| crystal | space group | case | functional | remark | result |
|---|---|---|---|---|---|
| B1 magnesium oxide | - | Au substituting for Mg, charge state +1, 2 unpaired electrons, free-carrier scattering neglected, defect concentration 1 × 10²⁰ cm⁻³ | HSE06 (partly with r2SCAN force constants) + T-matrix and Boltzmann transport | the same calculation in r2SCAN missed its lab check on dopants that give free carriers; leaves out scattering by the defect's spin or reorientation | lattice thermal conductivity κ<sub>L</sub> at room temperature in the mass-only approximation for defect scattering 42.0 W/(m·K) |
| 3C-silicon carbide | No. 216 | Fe interstitial defect, net charge +2 per defect, number density 1 x 10^20/cm^3, scattering by free charge carriers excluded | HSE06 (partly with r2SCAN force constants) + T-matrix and Boltzmann transport | the same calculation in r2SCAN missed its lab check on dopants that give free carriers; the defect's scattering is probably a little low; may not be converged in the phonon mesh | lattice thermal conductivity κ<sub>L</sub> at room temperature with the defect modeled as a massless force-constant perturbation 368 W/(m·K) |
| rhombohedral indium gallium zinc oxide | No. 160 | Au substituting for Zn, ordered cell, defect charge +1, defect density 1e20 cm⁻³, scattering by free carriers not included | HSE06 (partly with r2SCAN force constants) + T-matrix and Boltzmann transport | the same calculation in r2SCAN missed its lab check on dopants that give free carriers; the defect's scattering is probably a little low; the real, disordered material conducts heat much less well | phonon thermal conductivity normal to the c-axis at room temperature 18.2 W/(m·K); lattice thermal conductivity along the c axis at room temperature 14.7 W/(m·K) |
| zinc-blende InP | F-43m | Ta on In's site, neutral, 2 unpaired electrons, 1e20 defects/cm³ | HSE06 (partly with r2SCAN force constants) + T-matrix and Boltzmann transport | the same calculation in r2SCAN missed its lab check; leaves out scattering by the defect's spin or reorientation; from a small supercell, whose images affect the defect strongly | k<sub>L</sub> (T = 300 K, boundary scattering length 20 nm) 4.66 W/(m·K); k<sub>L</sub> (T = 300 K, boundary scattering length 100 nm) 12.1 W/(m·K); k<sub>L</sub> (T = 300 K, boundary scattering length 1000 nm) 27.9 W/(m·K) |
| alpha-Ga2O3 | R-3c | N on O's site, charge -1, no free-carrier scattering, 1e20 defects/cm³ | HSE06 (partly with r2SCAN force constants) + T-matrix and Boltzmann transport | the same calculation in r2SCAN missed its lab check on dopants that give free carriers; the defect's scattering is probably a little low | phonon thermal conductivity normal to the c-axis at room temperature 13.9 W/(m·K); lattice thermal conductivity along the c axis at room temperature 15.3 W/(m·K) |
| cubic aluminum arsenide | - | Sn substituting for Al, defect charge +1, carrier-phonon scattering not included | PBEsol (partly with r2SCAN force constants) + T-matrix and Boltzmann transport | the same calculation in r2SCAN missed its lab check on dopants that give free carriers; the defect's scattering is probably a little low | lattice thermal conductivity (LTC) with 1 × 10^17 defects/cm^3 at room temperature 70.4 W/(m·K); lattice thermal conductivity at room temperature for a defect concentration of 1 × 10¹⁸ cm⁻³ 68.8 W/(m·K); κ<sub>L</sub> at room temperature with 1 × 10¹⁹ defects/cm³ 58.5 W/(m·K); lattice heat conductivity for 1 × 10²⁰ defects per cubic centimetre at room temperature 32.7 W/(m·K); κ<sub>ph</sub> (T = 300 K, n<sub>def</sub> = 1 × 10²¹ cm⁻³) 12.5 W/(m·K) |
| monoclinic hafnium oxide | - | B substituting for Hf, 1E20 defects/cm3 of charge -1, B shifted off its lattice site (interstitial-like, adjacent vacancy), no phonon scattering by carriers, direction-averaged | r2SCAN + T-matrix and Boltzmann transport | this method missed its lab check on dopants that give free carriers; the defect's scattering is probably a little low; the host's anharmonic force constants fit less well than usual | lattice thermal conductivity κ<sub>L</sub> at room temperature including only the force-constant perturbation of the defect 9.32 W/(m·K) |
| bixbyite indium oxide | - | Na substituting for In, In(C2) site, q = 0 | r2SCAN + T-matrix and Boltzmann transport | this method missed its lab check | lattice thermal conductivity (LTC) with 1 × 10^17 defects/cm^3 at room temperature 13.4 W/(m·K); lattice thermal conductivity at room temperature for a defect concentration of 1 × 10¹⁸ cm⁻³ 13.4 W/(m·K); κ<sub>L</sub> at room temperature with 1 × 10¹⁹ defects/cm³ 13.0 W/(m·K); lattice heat conductivity for 1 × 10²⁰ defects per cubic centimetre at room temperature 10.6 W/(m·K); κ<sub>ph</sub> (T = 300 K, n<sub>def</sub> = 1 × 10²¹ cm⁻³) 5.78 W/(m·K) |